First-principles data

Compound & Space group & Case & Method & Remark & Result \\
\hline
(100)-oriented Au1 Ge2 Zr2 surface & #127 & slab thickness = 3.4 Å & DFT-LDA & - & density of states within about 0.2 eV of the Fermi level 0.843 states/eV per atom \\
(010)-oriented Hf1 Nb1 Zr3 surface & #2 & slab thickness = 7.0 Å & r²SCAN+SOC & - & density of states within about 0.2 eV of the Fermi level 1.204 states/eV per atom \\
VRhSb & F-43m & (110) surface, 10.6 Å film & DFT-LDA & - & density of states within about 0.2 eV of the Fermi level 0.776 states/eV per atom; spin polarisation near the Fermi level 75.09 %; largest spin moment on one atom 2.001 μB \\
(111)-oriented In3 Sn1 surface & #221 & slab thickness = 8.1 Å & GGA-PBEsol & doubtful & density of states within about 0.2 eV of the Fermi level 0.401 states/eV per atom \\
(100)-oriented Ge1 La1 P1 Pd1 surface & #129 & slab thickness = 10.4 Å & vdW-DF-cx & - & density of states within about 0.2 eV of the Fermi level 0.578 states/eV per atom \\
alpha-TiCl3 & R-3 & - & r²SCAN+D3(BJ) & doubtful: the run may have ended in a false, metastable or unconverged electronic or spin state & density of states within about 0.2 eV of the Fermi level 0.710 states/eV per atom; spin polarisation near the Fermi level 100 % \\
In3 Te1 & #123 & - & HSE03 & doubtful & density of states within about 0.2 eV of the Fermi level 0.245 states/eV per atom \\
(100)-oriented Ga2 Sc1 Zn2 surface & #139 & slab thickness = 5.9 Å & r²SCAN+rVV10 & doubtful & density of states within about 0.2 eV of the Fermi level 0.785 states/eV per atom \\
U2Ni2Sn & P4/mbm & (100) surface, 10.0 Å film & DFT-LDA & - & density of states within about 0.2 eV of the Fermi level 1.982 states/eV per atom; spin polarisation near the Fermi level 37.08 %; largest spin moment on one atom 1.059 μB \\
(10-11)-oriented face-centered cubic Au surface & - & slab thickness = 12.1 Å & HSE & - & density of states within about 0.2 eV of the Fermi level 0.238 states/eV per atom \\
(100)-oriented Cu1 Sb2 Tb1 surface & #129 & slab thickness = 8.6 Å & PBEsol+SOC & - & density of states within about 0.2 eV of the Fermi level 2.149 states/eV per atom; largest spin moment on one atom 5.642 μB; largest orbital moment on one atom, in size 1.815 μB \\
Ce1 Cl1 Te1 & - & thin film exposing the (001) face, ca. 8 Å thick & PBEsol+SOC & - & density of states within about 0.2 eV of the Fermi level 2.625 states/eV per atom; largest spin moment on one atom 0.927 μB; largest orbital moment on one atom, in size 1.039 μB \\
Ga5 Ti4 V1 & #123 & - & GGA-PBEsol & - & density of states within about 0.2 eV of the Fermi level 0.669 states/eV per atom \\
(10-10)-oriented Ga1 Mg1 Sc1 surface & #194 & slab thickness = 4.1 Å & r²SCAN & - & density of states within about 0.2 eV of the Fermi level 1.129 states/eV per atom \\
Ir4 Zn5 & - & thin film exposing the (110) face, approx. thickness: 11 Å, orientation: {100} (parent cubic basis), substitution: Li for outermost Zn & GGA-PBEsol & - & density of states within about 0.2 eV of the Fermi level 1.042 states/eV per atom \\
MgAl2B6 & P6/mmm & (10-10) surface, 18.2 Å film & WC & - & density of states within about 0.2 eV of the Fermi level 0.142 states/eV per atom \\
LaGa3Al & I4mm & (100) surface, 4.5 Å film & DFT-LDA & doubtful & density of states within about 0.2 eV of the Fermi level 0.814 states/eV per atom \\
BaMgAg & - & (001) film, about 9 Å thick (on the ordered crystal's own axes), with Sr for the outermost Ba & r²SCAN & doubtful & density of states within about 0.2 eV of the Fermi level 0.644 states/eV per atom \\
(10-10)-oriented Mo1 N2 Ta1 surface & #164 & slab thickness = 12.4 Å & GGA-PBEsol & - & density of states within about 0.2 eV of the Fermi level 0.434 states/eV per atom \\
Ba1 Ca1 In1 Zn1 & #216 & - & HSE & - & density of states within about 0.2 eV of the Fermi level 0.591 states/eV per atom; mean Fermi velocity 5.516 10⁵ m/s \\
In8 Se1 & - & thin film exposing the (100) face, ≈11 Å thick, In → Ga substitution at the outermost In sites & HSE & - & density of states within about 0.2 eV of the Fermi level 0.356 states/eV per atom \\
(10-10)-oriented As2 Bi1 Y3 surface & #164 & slab thickness = 14.3 Å & MGGAC & - & density of states within about 0.2 eV of the Fermi level 0.161 states/eV per atom \\
Al1 Pd5 Zn4 & #123 & - & HISS & - & density of states within about 0.2 eV of the Fermi level 0.243 states/eV per atom \\
(10-10)-oriented Al1 Mg1 Y4 Zn2 surface & #166 & slab thickness = 4.4 Å & r²SCAN+D3(BJ)-ATM & - & density of states within about 0.2 eV of the Fermi level 1.080 states/eV per atom \\
(100)-oriented Ga2 In1 La1 Pt1 surface & #129 & slab thickness = 8.8 Å & HISS+SOC & - & density of states within about 0.2 eV of the Fermi level 0.421 states/eV per atom \\
Pt2Au & I4/mmm & (110) surface, 7.9 Å film & optB88-vdW & - & density of states within about 0.2 eV of the Fermi level 1.285 states/eV per atom \\
(110)-oriented Mn1 Nb4 Ta3 surface & #123 & slab thickness = 4.5 Å & HISS & doubtful: the cells may be in different spin or electronic states, so their differences needn't come from the stated change & density of states within about 0.2 eV of the Fermi level 0.666 states/eV per atom \\
(010)-oriented C4 Hf1 Mo1 Ta2 surface & #12 & slab thickness = 6.3 Å & r²SCAN+SOC & - & density of states within about 0.2 eV of the Fermi level 0.369 states/eV per atom \\
Co5 Fe1 & - & thin film exposing the (010) face, ca. 10 Å thick & GGA-PBEsol & - & density of states within about 0.2 eV of the Fermi level 1.214 states/eV per atom; spin polarisation near the Fermi level -65.74 %; largest spin moment on one atom 2.496 μB \\
(110)-oriented Cu2 Ru1 Sc8 surface & #12 & slab thickness = 13.4 Å & r²SCAN & - & density of states within about 0.2 eV of the Fermi level 0.899 states/eV per atom \\
Au3 Ti1 Zn2 & #123 & - & GGA-PBEsol & - & density of states within about 0.2 eV of the Fermi level 0.519 states/eV per atom; spin polarisation near the Fermi level -1.84 %; largest spin moment on one atom 0.576 μB \\
(11-20)-oriented Ni4 Sn2 Y1 Zn1 surface & #166 & slab thickness = 4.2 Å & HSE & - & density of states within about 0.2 eV of the Fermi level 0.612 states/eV per atom \\